r²SCAN+rVV10//rev-vdW-DF2 predicts that atomic W adsorbed on Si-terminated tetragonal WSi2(112) precovered with 4.8 CH per nm² (1.24 nm² cell) (remark: the same calculation in rev-vdW-DF2 missed its lab check on clean surfaces; the layer rearranges into a higher form than its reference, and a lower one may exist) has a formation energy (against W(s)) of 1.19 eV and a change in adsorption energy from the clean surface (positive if weaker) of -0.34 eV.

RPBE//rev-vdW-DF2 gives Al(CH3)2Cl2 adspecies on the Al termination of NiAl(100) (remark: the same calculation in rev-vdW-DF2 missed its lab check; some starts fell apart, so it may be short-lived) a formation energy (against Al(s), CH4(g), HCl(g) and H2(g)) of -2.19 eV.

HISS predicts that substitutional F on the O site in amorphous In-Ga-O (In:Ga = 1:1) (where the host O had bonds of 1.83 Å to Ga and 2.09 and 2.10 Å to In, Fermi level at the bottom of the conduction band, with respect to 1/2 F2 and 1/2 O2) (remark: a learned potential made the glass; not checked against measurements; one site in one model; includes a lasting rearrangement of the glass) has a formation energy (charge +1) of -0.60 eV.

r2SCAN predicts that the F_O defect in a-In-Ga-Zn-O with a cation ratio of In:Ga:Zn = 3:1:1 (replacing O that was bonded to In at 2.10, 2.18, 2.23 and 2.40 Å, Fermi energy at the conduction band edge, with respect to ½F2 and ½O2) (remark: a learned potential made the glass; not checked against measurements; one site in one model; includes a lasting rearrangement of the glass) has a formation energy (charge +1) of -1.42 eV.

rev-vdW-DF2 predicts that SiHI2 adsorbed on Si-terminated PtSi(011) (axes b < a < c) precovered with 6.3 I per nm² (1.58 nm² cell) (remark: this method missed its lab check on clean surfaces) has a formation energy (against HI(g), SiH4(g) and H2(g)) of -1.10 eV and a change in adsorption energy from the clean surface (positive if weaker) of 1.55 eV.

HSE06 gives interstitial H near the SiO2/Ge(001) interface (position 1.0 Å into a-SiO2 from interface 2, 1 O nearest neighbours at charge +1, 1 Ge nearest neighbours at charge -1, EF at the top of the Ge valence band, chemical potential set by H2 molecules) (remark: one site in one model; not checked against measurements) a formation energy (charge +1) of 0.26 eV.

optB88-vdW//rev-vdW-DF2 gives Rh(C2H4) adsorbed on the mixed aluminum/rhodium-terminated (110) face of RhAl already covered with 5.9 AlCl species per square nanometer (surface cell area 1.01 nm²) (remark: the same calculation in rev-vdW-DF2 missed its lab check on clean surfaces; an adsorbed state may be short-lived) a formation energy (against Rh(s), CH4(g) and H2(g)) of 0.24 eV and a change in adsorption energy from the clean surface (positive if weaker) of -1.65 eV.

r2SCAN gives an As vacancy near the interface of Al2O3 on cation-terminated In0.5Ga0.5As(001) (2.0 Å into the In0.5Ga0.5As from interface 1, the upper cation-terminated (001) face of In0.5Ga0.5As against Al2O3, at a site bonded to 2 Ga + 2 In, Fermi level at the VBM of In0.5Ga0.5As, against grey As) (remark: one site in one model; includes a wider rearrangement of the stack; not checked against measurements) a formation energy (charge +1) of 1.26 eV, a formation energy (charge 0) of 1.69 eV, a formation energy (charge -1) of 2.04 eV and a formation energy (charge -2) of 3.57 eV.